Calculated properties

gas-phase reaction ZnF2 → ZnF + F by a collision-limit estimate on ωB97M-V//PBE0-D3(BJ) with Lindemann falloff (remark: not checked against measurements) => log10 of an upper bound on the rate constant in s⁻¹ (300 °C, in 100 Pa of N2) -33.8
gas-phase reaction SiI2 → SiI + I by a collision-limit estimate on PBE0-D3(BJ) with Lindemann falloff (remark: not checked against measurements) => log10 of an upper bound on the rate constant in s⁻¹ (300 °C, in 100 Pa of N2) -14.9
gas-phase reaction Ni(Me-amd)2 → Ni(CH3NC(CH3)NCH2) + HMe-amd, HMe-amd: N,N'-dimethylacetamidine, Me-amd: N,N'-dimethylacetamidinate by transition-state theory on ωB97M-V//PBE0-D3(BJ) with Lindemann falloff (remark: this method missed its lab check on main-group rates; the saddle lies below the separated products; unsure, as CCSD(T) disagrees; spin-contaminated; a ground state's spin is unsure; a bond opens before this saddle, over an unknown barrier) => log10 of an upper bound on the rate constant in s⁻¹ (300 °C, in 100 Pa of N2) -7.4
gas-phase reaction Al(CH3CH(CH2)CH3)3 → Al(CH3CH(CH2)CH3)2 + CH3CH(CH2)CH3 by a collision-limit estimate on ωB97M-V//PBE0-D3(BJ) with Lindemann falloff (remark: not checked against measurements) => log10 of an upper bound on the rate constant in s⁻¹ (300 °C, in 100 Pa of N2) -9.9
the gas-phase reaction Si(CH3)3(N(C(CH3)(NCH(CH3)2))(CH(CH3)2)) → Si(CH3)3(N(C(CH3)(NCHCH3))(CH(CH3)2)) + CH3 by a collision-limit estimate on ωB97M-V//PBE0-D3(BJ) with Lindemann falloff (remark: not checked against measurements) => log10 of an upper bound on the rate constant in s⁻¹ (300 °C, in 100 Pa of N2) -8.5
the gas-phase reaction Ru(PhEt)(chd) → Ru(chd) + PhEt, PhEt: ethylbenzene, chd: 1,3-cyclohexadiene by a collision-limit estimate on CCSD(T)//PBE0-D3(BJ) with Lindemann falloff (remark: not checked against measurements) => log10 of an upper bound on the rate constant in s⁻¹ (300 °C, in 100 Pa of N2) -10.7
gas-phase reaction BH2N(CH3)2 → BH2NCH3 + CH3 by a collision-limit estimate on PBE0-D3(BJ) with Lindemann falloff (remark: not checked against measurements) => log10 of an upper bound on the rate constant in s⁻¹ (300 °C, in 100 Pa of N2) -12.5
gas-phase reaction Al(CH2CHCH2)(C2H5)2 → Al(CH2CHCH2)(C2H5) + C2H5 by a collision-limit estimate on PBE0-D3(BJ) with Lindemann falloff (remark: not checked against measurements) => log10 of an upper bound on the rate constant in s⁻¹ (300 °C, in 100 Pa of N2) -6.8
the gas-phase reaction MoI4 → MoI3 + I by a collision-limit estimate on PBE0-D3(BJ) with Lindemann falloff (remark: not checked against measurements) => log10 of an upper bound on the rate constant in s⁻¹ (300 °C, in 100 Pa of N2) -5.0
gas-phase reaction MoOBr4 → MoBr4 + O by a collision-limit estimate on CCSD(T)//PBE0-D3(BJ) with Lindemann falloff (remark: not checked against measurements) => log10 of an upper bound on the rate constant in s⁻¹ (300 °C, in 100 Pa of N2) -23.7
the gas-phase reaction CuI → Cu + I by a collision-limit estimate on r2SCAN-D4//PBE0-D3(BJ) with Lindemann falloff (remark: not checked against measurements) => log10 of an upper bound on the rate constant in s⁻¹ (300 °C, in 100 Pa of N2) -18.1
gas-phase reaction cyclo[CH(CH3)CH2CH2CH2CH2] → cyclo[CH2CH2CH2CH2CH] + CH3 by a collision-limit estimate on PBE0-D3(BJ) with Lindemann falloff (remark: not checked against measurements) => log10 of an upper bound on the rate constant in s⁻¹ (300 °C, in 100 Pa of N2) -12.5
gas-phase reaction WOBr2 → WOBr + Br by a collision-limit estimate on ωB97M(2)//PBE0-D3(BJ) with Lindemann falloff (remark: not checked against measurements; a ground state's spin is unsure) => log10 of an upper bound on the rate constant in s⁻¹ (300 °C, in 100 Pa of N2) -22.1
gas-phase reaction CH3N(CH3)CCH → CH3NCCH + CH3 by a collision-limit estimate on ωB97M(2)//PBE0-D3(BJ) with Lindemann falloff (remark: not checked against measurements) => log10 of an upper bound on the rate constant in s⁻¹ (300 °C, in 100 Pa of N2) -7.4
gas-phase reaction SiH(CH3)3 → SiH(CH3)2 + CH3 by a collision-limit estimate on ωB97M(2)//PBE0-D3(BJ) with Lindemann falloff (remark: not checked against measurements) => log10 of an upper bound on the rate constant in s⁻¹ (300 °C, in 100 Pa of N2) -16.4
gas-phase reaction Si(CH3)3(OH) → Si(CH2)(CH3)2(OH) + H by a collision-limit estimate on ωB97M-V//PBE0-D3(BJ) with Lindemann falloff (remark: not checked against measurements) => log10 of an upper bound on the rate constant in s⁻¹ (300 °C, in 100 Pa of N2) -21.4
gas-phase reaction BH2Br → BHBr + H by a collision-limit estimate on ωB97M-V//PBE0-D3(BJ) with Lindemann falloff (remark: not checked against measurements) => log10 of an upper bound on the rate constant in s⁻¹ (300 °C, in 100 Pa of N2) -28.1
gas-phase reaction Ru(MeCp)2 → Ru(cyclo[C(CH2)CHCHCHCH])(MeCp) + H by a collision-limit estimate on PBE0-D3(BJ) with Lindemann falloff (remark: not checked against measurements) => log10 of an upper bound on the rate constant in s⁻¹ (300 °C, in 100 Pa of N2) -16.9
the gas-phase reaction CH3CCC(CH3)O → CH3C(O)CCCH2 + H by a collision-limit estimate on r2SCAN-D4//PBE0-D3(BJ) with Lindemann falloff (remark: not checked against measurements) => log10 of an upper bound on the rate constant in s⁻¹ (300 °C, in 100 Pa of N2) -14.8
gas-phase reaction AlBr2I → AlBr2 + I by a collision-limit estimate on PBE0-D3(BJ) with Lindemann falloff (remark: not checked against measurements) => log10 of an upper bound on the rate constant in s⁻¹ (300 °C, in 100 Pa of N2) -15.7
gas-phase reaction BH2N(C(CH3)(NCH3))(CH3) → BHN(C(CH3)(NCH3))(CH3) + H by a collision-limit estimate on r2SCAN-D4//PBE0-D3(BJ) with Lindemann falloff (remark: not checked against measurements) => log10 of an upper bound on the rate constant in s⁻¹ (300 °C, in 100 Pa of N2) -14.6
the gas-phase reaction SiCl3N(CH3)2 → SiCl3N(CH2)(CH3) + H by a collision-limit estimate on ωB97M(2)//PBE0-D3(BJ) with Lindemann falloff (remark: not checked against measurements) => log10 of an upper bound on the rate constant in s⁻¹ (300 °C, in 100 Pa of N2) -18.2
the gas-phase reaction Al(CH3)2I → Al(CH3)2 + I by a collision-limit estimate on CCSD(T)//PBE0-D3(BJ) with Lindemann falloff (remark: not checked against measurements) => log10 of an upper bound on the rate constant in s⁻¹ (300 °C, in 100 Pa of N2) -16.8
the gas-phase reaction SiH3OCH(CH2N(CH3)2)(CH3) → CH3N(CH2)CH3 + SiH3OCHCH3 by a collision-limit estimate on r2SCAN-D4//PBE0-D3(BJ) with Lindemann falloff (remark: not checked against measurements) => log10 of an upper bound on the rate constant in s⁻¹ (300 °C, in 100 Pa of N2) -5.3
gas-phase reaction Zn(C2H5)F → Zn(C2H5) + F by a collision-limit estimate on ωB97M(2)//PBE0-D3(BJ) with Lindemann falloff (remark: not checked against measurements) => log10 of an upper bound on the rate constant in s⁻¹ (300 °C, in 100 Pa of N2) -31.5
gas-phase reaction Zn(C2H5)Cl → Zn(C2H5) + Cl by a collision-limit estimate on PBE0-D3(BJ) with Lindemann falloff (remark: not checked against measurements) => log10 of an upper bound on the rate constant in s⁻¹ (300 °C, in 100 Pa of N2) -23.6
the gas-phase reaction Al(CH2CHCH2)(C2H5)2 → Al(C2H5)2 + CH2CHCH2 by a collision-limit estimate on ωB97M(2)//PBE0-D3(BJ) with Lindemann falloff (remark: not checked against measurements) => log10 of an upper bound on the rate constant in s⁻¹ (300 °C, in 100 Pa of N2) -7.5
gas-phase reaction CH3CH2OH → CH3CHOH + H by a collision-limit estimate on ωB97M-V//PBE0-D3(BJ) with Lindemann falloff (remark: not checked against measurements) => log10 of an upper bound on the rate constant in s⁻¹ (300 °C, in 100 Pa of N2) -18.4
gas-phase reaction Ni(acac)2 → Ni(CH3C(O)CHCO)(acac) + CH3, acac: acetylacetonate by a collision-limit estimate on ωB97M(2)//PBE0-D3(BJ) with Lindemann falloff (remark: not checked against measurements; a ground state's spin is unsure) => log10 of an upper bound on the rate constant in s⁻¹ (300 °C, in 100 Pa of N2) -10.5
gas-phase reaction SiCl2(CH3)2 → SiCl2CH3 + CH3 by a collision-limit estimate on r2SCAN-D4//PBE0-D3(BJ) with Lindemann falloff (remark: not checked against measurements) => log10 of an upper bound on the rate constant in s⁻¹ (300 °C, in 100 Pa of N2) -13.9
gas-phase reaction Al(CH2CHCH2)(N(CH3)2)2 → Al(N(CH3)2)2 + CH2CHCH2 by a collision-limit estimate on PBE0-D3(BJ) with Lindemann falloff (remark: not checked against measurements) => log10 of an upper bound on the rate constant in s⁻¹ (300 °C, in 100 Pa of N2) -5.4
gas-phase reaction AlH2F → AlHF + H by a collision-limit estimate on CCSD(T)//PBE0-D3(BJ) with Lindemann falloff (remark: not checked against measurements) => log10 of an upper bound on the rate constant in s⁻¹ (300 °C, in 100 Pa of N2) -20.2